Calculated properties

DFT (r2SCAN) gives CaPd3Au2 [Cmmm] a density of electronic states g(E) within roughly 0.4 eV on either side of the Fermi level of 0.511 states/eV per atom. DFT (r2SCAN) gives Pt2Co5NiGe4 [Fmm2] a density of electronic states g(E) within roughly 0.4 eV on either side of the Fermi level of 0.515 states/eV per atom, a spin polarisation near the Fermi level of -49.32 % and a maximum spin magnetic moment on a single atom of 1.624 μB. DFT (r2SCAN) predicts that NiPtSb2 [P-3m1] has a density of electronic states g(E) within roughly 0.4 eV on either side of the Fermi level of 0.500 states/eV per atom. hybrid DFT (HSE06) predicts that Ti6Fe4ZnIn [I4/mmm] has a density of electronic states g(E) within roughly 0.4 eV on either side of the Fermi level of 0.353 states/eV per atom, a highest Γ-point phonon frequency of the simulation cell of 361.5 cm^-1 and a mixing enthalpy with respect to P4/mmm Ti3Fe2Zn and P4/mmm Ti3Fe2In of 20.34 meV per atom. DFT-PBEsol predicts that Ru3RhSn8 [P422] has a density of electronic states g(E) within roughly 0.4 eV on either side of the Fermi level of 0.571 states/eV per atom. DFT (LDA) predicts that VCr3 [Immm] has a density of electronic states g(E) within roughly 0.4 eV on either side of the Fermi level of 0.637 states/eV per atom. DFT-PBEsol predicts that Ti2Ir3RhSn2 [C222] has a density of electronic states g(E) within roughly 0.4 eV on either side of the Fermi level of 0.502 states/eV per atom, a modulus of rigidity (Hill average) of 93.49 GPa, a Hill-averaged Young's modulus of 247.2 GPa, a highest Γ-point phonon frequency of the simulation cell of 302.8 cm^-1, a mixing enthalpy with respect to I4/mmm TiRh2Sn and I4/mmm TiIr2Sn of -4.262 meV per atom and a polycrystalline Poisson's ratio ν (Hill average) of 0.322. DFT (r2SCAN) gives NiPd4Bi [C2/m] a density of electronic states g(E) within roughly 0.4 eV on either side of the Fermi level of 0.939 states/eV per atom and a highest Γ-point phonon frequency of the simulation cell of 201.8 cm^-1.